DFT-r2SCAN predicts that Ca on Zr's site in ZrN [Fm-3m] (remark: not checked against measurements) has a solution energy (against bulk Ca and bulk Zr) of 0.71 eV. PBEsol on r²SCAN geometries predicts that the point defect In_W in WN [#221] (remark: not checked against measurements) has a solution energy (against bulk In and bulk W) of 3.98 eV. optB86b-vdW on r²SCAN geometries gives Cr on Ru's site in Ru2Al3 [I4/mmm] (remark: not checked against measurements) a solution energy (against bulk Cr and bulk Ru) of 1.54 eV. RPBE on r²SCAN geometries predicts that the point defect Zn_N in Ti2N [#136] (remark: not checked against measurements) has a solution energy (against bulk Zn and N2) of 6.64 eV.